Calculated properties

Q: What does HSE06 ΔSCF on r²SCAN+rVV10 geometries give for an F atom (bonded to C, and to Al of the surface) of intact adsorbed CH3F on am-Al<sub>2</sub>O<sub>3</sub> with a surface OH concentration of 7.2 per nm² (at a coverage of 0.90/nm²) (remark: its lab check passed, but had no case like this; one small patch, and a learned potential made the glass; the surface is metastable, as it has a lower form)?
A: The F 1s core-electron binding energy (CEBE) from the adsorbate-free substrate's vacuum level on a scale anchored to one measured line is 693.24 eV.

Task: estimate the r²SCAN ΔSCF on r²SCAN+rVV10 geometries result for an F atom (bonded to Hf of the surface; F-surface Hf 2.03 Å) of reacted NF3 (split into NO (with O from the slab, with no bond to the surface) and 3 × F (on Hf)) on pristine (-111) facet of m-HfO<sub>2</sub> (at a coverage of 0.76/nm²) (remark: its lab check passed, but had no case like this; other products may be lower).
Answer: F 1s core-electron binding energy (CEBE) from the adsorbate-free substrate's vacuum level on a scale anchored to one measured line 689.16 eV